DFT results

Formula; Symmetry; Functional; Λ at κ_cum/κL = 0.5 (r2SCAN phonon BTE, 300 K) [nm]; Proportion of heat-carrying phonon scattering due to four-phonon interactions in an r2SCAN BTE calculation at 300 K [%]; Ratio of polycrystalline to single-crystal lattice thermal conductivity for 50 nm grains at 300 K in r2SCAN [%]
Ho6NpO12; R-3; r2SCAN; 42.3; 13.3; 56.2